Computed values

crystal & symmetry & theory & result \\
\hline
Ba2Sr3Ca3 & Pmmm & r²SCAN & average Bader volume of Ba 45.9 Å^3; average Bader volume of Sr 44.6 Å^3; average Bader volume of Ca 68.0 Å^3 \\
MgZrAgIn & Pmmm, #47 & r²SCAN & average Bader volume of Mg 6.9 Å^3; average Bader volume of Zr 18.2 Å^3; average Bader volume of Ag 27.8 Å^3; average Bader volume of In 29.4 Å^3 \\